{"formula": "Σ11(113) Cu GB with O inserted interstitially at position 1", "xc": "r²SCAN", "excess volume [Å]": 0.601, "area-specific resistance [fΩ m²]": 1.496}
{"formula": "reaction of (HO)₃Si-OSi(OH)₃ with one HF molecule", "xc": "CCSD(T) at the basis limit", "ΔE‡ [eV]": 0.742, "reaction energy [eV]": -0.084}
{"formula": "Σ = 19 (116) grain boundary in Mo with S inserted into cavity 1", "xc": "r²SCAN", "excess volume [Å]": 0.612, "area-specific resistance [fΩ m²]": 1.172}
{"formula": "a Σ27(115) grain boundary in Cu with its tight atom taken out, in a 2-fold cell", "xc": "r²SCAN", "excess volume [Å]": 0.314, "area-specific resistance [fΩ m²]": 0.123}